Simulation summary

According to r²SCAN+rVV10, a shorted capacitor of polar (Pca21) Hf0.5Zr0.5O2 (111) between Rh(111) electrodes (6 cation planes thick, ordered alloy, fcc Rh strained to fit the film, abrupt single-domain model, polarization counted from cubic fluorite, polarized from bottom to top, with one O vacancy just under cation plane 2 from the bottom (by its place in the cubic fluorite), on a site that is threefold in the bulk, one per 45 Å², neutral cell) (remark: not checked against measurements; the defect may be spread over several sites) has a number of electrons donated by the defect to the bottom electrode's own atoms (Bader analysis) of 0.89 and a number of electrons accepted from the defect by the atoms of the top electrode itself, from Bader charge analysis of 0.03.